Calculated properties

We ran RPBE//rev-vdW-DF2 on Ru(EtCp)(dmpd) adsorbed on Ru(0001) precovered with 5.0 H per nm² (1.59 nm² cell, dmpd: 2,4-dimethylpentadienyl) (remark: the same calculation in rev-vdW-DF2 missed its lab check on clean surfaces; the search may have missed a lower arrangement of the layer) and found that its adsorption energy E_ads (negative = bound) is 0.60 eV and its adsorption energy penalty vs. the clean surface (positive = weaker binding) is -0.02 eV.

When SiMe2(NMe2)2 adsorbed on β-Si3N4(0001) with 6.0 OH and 6.0 NH per nm² (coverage 0.67 per nm², intact) is calculated with ωB97M-V//r²SCAN+rVV10 (remark: not checked against measurements; the surface is metastable, as it has a lower form), the adsorption energy (negative if bound) is -0.95 eV.